DFT results

| crystal | system | functional | highest occupied level of the slab relative to the vacuum level before the reaction [eV] | slab LUMO energy relative to vacuum before the reaction step [eV] | highest occupied orbital energy E<sub>HOMO</sub> of the reacted slab (vacuum level at zero, any gaseous product desorbed) [eV] | energy of the slab's lowest unoccupied state relative to the vacuum level after reaction and removal of any gas-phase product [eV] |
|---|---|---|---|---|---|---|
| α-cristobalite SiO2(101) with 4.9 single silanols per nm² | reaction O-SiMe2Cl* + NH3 → O-SiMe2(NH2)* + HCl (co-reactant's ligand exchange; following O-H* + SiMe2Cl2 → O-SiMe2Cl* + HCl; the grafted Si is bonded to one O of the surface), 1.63 nm² cell | r2SCAN+rVV10 | -7.80 | -1.27 | -6.88 | -1.17 |